gas-phase dissociative ionization e⁻ + MoMeF5 → MoMeF4 + F⁺ + 2 e⁻; CCSD(T)//ωB97X-D3(BJ) (remark: not checked against measurements; some of this molecule's thresholds have a large triples correction); minimum energy thermochemically required for the reaction at 0 K: 20.53 eV
dissociative electron capture by gaseous NbF4(NCO) to give NbF3(NCO)⁻ and atomic fluorine; B2GP-PLYP-D3(BJ)//ωB97X-D3(BJ) (remark: not checked against measurements; a ground state's spin is unsure); minimum energy thermochemically required for the reaction at 0 K: 3.51 eV
gas-phase dissociative electron attachment e⁻ + IrMeF2 → IrF2⁻ + CH3; r2SCAN-D4//ωB97X-D3(BJ) (remark: not checked against measurements); minimum energy thermochemically required for the reaction at 0 K: -0.01 eV
gas-phase ion-pair formation e⁻ + GaMe2(SiH3) → GaMe2⁺ + SiH3⁻ + e⁻; PBE0-D3(BJ)//ωB97X-D3(BJ) (remark: not checked against measurements); minimum energy thermochemically required for the reaction at 0 K: 7.48 eV
gas-phase ion-pair formation e⁻ + W(CO)(NH3) → W(NH3)⁻ (as loosely held pieces) + CO⁺ + e⁻; B2GP-PLYP-D3(BJ)//ωB97X-D3(BJ) (remark: not checked against measurements); minimum energy thermochemically required for the reaction at 0 K: 15.62 eV
process e⁻ + Mo(CO)5(PF3) → Mo(CO)4(PF3)⁻ + CO (DEA, gas phase); ωB97M-V//ωB97X-D3(BJ) (remark: not checked against measurements); minimum energy thermochemically required for the reaction at 0 K: -0.40 eV
electron-induced heterolytic cleavage LaCl2I → LaCl2⁺ + I⁻ in the gas phase; CCSD(T)//ωB97X-D3(BJ) (remark: not checked against measurements); minimum energy thermochemically required for the reaction at 0 K: 6.81 eV
gas-phase dissociative electron attachment e⁻ + BH(OEt) → B(OEt)⁻ (as loosely held pieces) + H; ωB97M-V//ωB97X-D3(BJ) (remark: not checked against measurements); minimum energy thermochemically required for the reaction at 0 K: 1.45 eV
gas-phase dissociative ionization e⁻ + MoMe(CO)2 → MoMe(CO)⁺ + CO + 2 e⁻; ωB97M-V//ωB97X-D3(BJ) (remark: not checked against measurements); minimum energy thermochemically required for the reaction at 0 K: 8.25 eV
the gas-phase dissociative ionization e⁻ + Bi(SiH3) → Bi + SiH3⁺ + 2 e⁻; B2GP-PLYP-D3(BJ)//ωB97X-D3(BJ) (remark: not checked against measurements); minimum energy thermochemically required for the reaction at 0 K: 10.03 eV
the gas-phase dissociative ionization e⁻ + GaCl(NH2)2 → GaCl(NH2) + NH2⁺ + 2 e⁻; PBE0-D3(BJ)//ωB97X-D3(BJ) (remark: not checked against measurements); minimum energy thermochemically required for the reaction at 0 K: 14.72 eV
gas-phase ion-pair formation e⁻ + Nb(NtBu)Br2 → NbBr2⁻ + NtBu⁺ (rearranged) + e⁻; PBE0-D3(BJ)//ωB97X-D3(BJ) (remark: not checked against measurements; a ground state's spin is unsure); minimum energy thermochemically required for the reaction at 0 K: 9.49 eV
reaction MoCl5(AsH3)(g) + e⁻ → MoCl5⁺(g) + AsH3(g) + 2e⁻; r2SCAN-D4//ωB97X-D3(BJ) (remark: not checked against measurements); minimum energy thermochemically required for the reaction at 0 K: 9.23 eV
gas-phase dissociative electron attachment e⁻ + HfCl3(OSiMe3) → HfCl3 + OSiMe3⁻; ωB97M-V//ωB97X-D3(BJ) (remark: not checked against measurements); minimum energy thermochemically required for the reaction at 0 K: 3.29 eV
gas-phase dissociative ionization e⁻ + PH(NHMe)2 → PH(NHMe) + NHMe⁺ (rearranged) + 2 e⁻; CCSD(T)//ωB97X-D3(BJ) (remark: not checked against measurements); minimum energy thermochemically required for the reaction at 0 K: 9.11 eV
gas-phase ion-pair formation e⁻ + TiF4(NMe3) → TiF4⁻ + NMe3⁺ + e⁻; ωB97M-V//ωB97X-D3(BJ) (remark: not checked against measurements); minimum energy thermochemically required for the reaction at 0 K: 6.93 eV
NH2⁺ + Bi + 2e⁻ fragmentation channel of gas-phase Bi(NH2) under electron ionization; PBE0-D3(BJ)//ωB97X-D3(BJ) (remark: not checked against measurements); minimum energy thermochemically required for the reaction at 0 K: 13.13 eV
the gas-phase dissociative ionization e⁻ + LaFCl2 → LaFCl + Cl⁺ + 2 e⁻; r2SCAN-D4//ωB97X-D3(BJ) (remark: not checked against measurements); minimum energy thermochemically required for the reaction at 0 K: 18.31 eV
the gas-phase ion-pair formation e⁻ + SbCl3(OH2) → SbCl2(OH2)⁺ + Cl⁻ + e⁻; CCSD(T)//ωB97X-D3(BJ) (remark: not checked against measurements); minimum energy thermochemically required for the reaction at 0 K: 7.00 eV
dissociative (e,2e) ionization of gas-phase AlBr3(C2H4) to C2H4⁺ and neutral AlBr3; ωB97M-V//ωB97X-D3(BJ) (remark: not checked against measurements); minimum energy thermochemically required for the reaction at 0 K: 10.77 eV
gas-phase dissociative ionization e⁻ + SnCl2(NEt2) → SnCl2⁺ + NEt2 + 2 e⁻; PBE0-D3(BJ)//ωB97X-D3(BJ) (remark: not checked against measurements); minimum energy thermochemically required for the reaction at 0 K: 10.91 eV
gas-phase dissociative ionization e⁻ + ScCp → Sc⁺ + Cp + 2 e⁻; r2SCAN-D4//ωB97X-D3(BJ) (remark: not checked against measurements; an electronic state is unsure); minimum energy thermochemically required for the reaction at 0 K: 10.07 eV
the gas-phase ion-pair formation e⁻ + GeCl2(CO) → GeCl(CO)⁺ + Cl⁻ + e⁻; B2GP-PLYP-D3(BJ)//ωB97X-D3(BJ) (remark: not checked against measurements); minimum energy thermochemically required for the reaction at 0 K: 7.47 eV
electron-impact ion-pair formation from gas-phase W(CO)4(PH3) producing W(CO)3(PH3)⁻ and CO⁺; PBE0-D3(BJ)//ωB97X-D3(BJ) (remark: not checked against measurements); minimum energy thermochemically required for the reaction at 0 K: 14.49 eV
gas-phase dissociative ionization e⁻ + GaMe(OMe) → Ga(OMe)⁺ + CH3 + 2 e⁻; B2GP-PLYP-D3(BJ)//ωB97X-D3(BJ) (remark: not checked against measurements); minimum energy thermochemically required for the reaction at 0 K: 9.93 eV
gas-phase dissociative ionization e⁻ + BHMe2 → BHMe + CH3⁺ + 2 e⁻; B2GP-PLYP-D3(BJ)//ωB97X-D3(BJ) (remark: not checked against measurements); minimum energy thermochemically required for the reaction at 0 K: 14.14 eV
the gas-phase dissociative ionization e⁻ + SiF(NMe2) → SiF⁺ + NMe2 + 2 e⁻; PBE0-D3(BJ)//ωB97X-D3(BJ) (remark: not checked against measurements); minimum energy thermochemically required for the reaction at 0 K: 11.55 eV
gas-phase dissociative electron attachment e⁻ + IrMeCl3 → IrCl3 + CH3⁻; B2GP-PLYP-D3(BJ)//ωB97X-D3(BJ) (remark: not checked against measurements); minimum energy thermochemically required for the reaction at 0 K: 2.39 eV
gas-phase dissociative ionization e⁻ + HfF4(PMe3) → HfF4 + PMe3⁺ + 2 e⁻; ωB97M-V//ωB97X-D3(BJ) (remark: not checked against measurements); minimum energy thermochemically required for the reaction at 0 K: 8.69 eV
gas-phase dissociative ionization e⁻ + CuCp(CO) → Cu(CO) + Cp⁺ + 2 e⁻; ωB97M-V//ωB97X-D3(BJ) (remark: not checked against measurements); minimum energy thermochemically required for the reaction at 0 K: 12.13 eV
electron-induced loss of a singly charged fluorine cation from gas-phase MoHF3 leaving neutral MoHF2 and 2 free electrons; ωB97M-V//ωB97X-D3(BJ) (remark: not checked against measurements); minimum energy thermochemically required for the reaction at 0 K: 22.61 eV
reaction Ir(SiH3)(CO)4(g) + e⁻ → Ir(CO)4⁺(g) + SiH3(g) + 2e⁻; r2SCAN-D4//ωB97X-D3(BJ) (remark: not checked against measurements); minimum energy thermochemically required for the reaction at 0 K: 9.92 eV